First-principles data

Task: estimate the DFT (PBEsol) result for the (11-20) surface of MgSnCS [R3m] (3.8 Å film).
Answer: mean distance to the nearest neighbour 2.135 Å, distance between the film's outermost nuclei 2.113 Å and shortest distance between two atoms 1.978 Å

Task: estimate the MACE-MPA-0 (machine-learned potential) result for the point defect V_{Mo}[0] in SnMoS₄ [P-6m2, No. 187] (24-atom supercell, referenced to the pure elements) (remark: doubtful: it includes the strain energy of another functional's geometry).
Answer: formation energy 4.9 eV